Simulation summary

monoclinic CuAu₂Te₄ (#12) by DFT (r2SCAN) -> (ρλ)_max (worst transport axis) 13.7 ×10⁻¹⁶ Ω m²
monoclinic PtBi₃Te (#11) by r2SCAN+rVV10 -> DOS(EF) 0.29 per eV per atom